| formula | system | functional | remark | EB(Ge 3d5/2) (adsorbate-free surface E_vac = 0, calibrated to one experimental line) [eV] | XPS chemical shift of Ge 3d5/2 from the substrate component [eV] |
|---|---|---|---|---|---|
| adsorbate-free Ge(100) with buckled Ge-Ge dimers in a p(2×2) arrangement | surface Ge atom (bonded to 3 Ge, and to Cl of the adsorbate; 0.6 Å below the adsorbate-free surface's top heavy atom) beside intact adsorbed ZrCl4, coverage = 0.78/nm2 | PBEsol ΔSCF on r²SCAN+rVV10 geometries | its lab check passed, but had no case like this; a 3p hole stands in for the 3d one | 34.23 | 0.40 |
| bare Si0.5Ge0.5(100), with buckled dimers (p(2×2)) | surface Ge atom (bonded to 2 Ge and Si, and to W of the adsorbate; 0.5 Å below the adsorbate-free surface's top heavy atom) beside reacted WF6 (split into F5W (on Ge and Si) and F (on Si)), coverage 0.82 per nm² | HSE06 ΔSCF on r²SCAN+rVV10 geometries | its lab check passed, but had no case like this; one random arrangement of the alloy; a 3p hole stands in for the 3d one; other products may be lower; less sure, as electrons probably drifted into a level that the hole pulls down | 34.23 | 0.29 |